Formula & Space group & System & Method & Remark & Ionization energy [eV] \\
\hline
Cd2ZnSeTe2 & Cmc21 & (100) surface, 19.8 Å film & HSE06 & - & 5.9 \\
SrAs & P-6m2 & (11-20)-oriented surface, 14.4 Å film & r²SCAN+SOC & - & 2.5 \\
BaHOBr & Pnma & (010)-oriented surface, 8.6 Å film & HLE17 & - & 7.5 \\
AlSCl & - & neutral Al vacancy in a sheet, 36-atom cell & r²SCAN & doubtful & 8.3 \\
SnGeO3 & P21/c & two-dimensional structure, 1 layer & vdW-DF3-opt2 & - & 6.1 \\
HfO2 & P42/nmc & (101) surface, 5.8 Å film & HISS+SOC & - & 8.2 \\
Rb2HfCl6 (rubidium hafnium chloride) & R-3 & (0001)-oriented surface, 11.6 Å film & MS-PBEl & - & 7.0 \\
Sn2S3 (tin sesquisulfide) & - & neutral Sn-on-S antisite (Sn_S) (3-fold site) in a sheet, 30-atom cell & TASK & doubtful & 5.3 \\
In6P5As & C2 & (100)-oriented surface, 12.5 Å film & HISS & - & 5.8 \\
AuUCsSe3 & Cmcm & (110)-oriented surface, 12.0 Å film & r²SCAN & - & 4.6 \\
NaKC2 & Pnma & (010)-oriented surface, 10.9 Å film & HSE06 & - & 5.4 \\
BiTl5Te4 & C2/m & (010)-oriented surface, 9.0 Å film & HSE06 & - & 4.6 \\
Al3In2N5 & C2 & (100)-oriented surface, 14.6 Å film & AM05 & - & 3.9 \\
GaInNAs & Cm & (010)-oriented surface, 5.5 Å film & r²SCAN+rVV10 & - & 5.0 \\
YFBr2 & - & neutral F vacancy (V_F) in a sheet, 36-atom cell & HSE12s & - & 4.6 \\
SnGeSSe3 & Cm & two-dimensional structure, 2 layers & r²SCAN+D3(BJ) & doubtful & 5.9 \\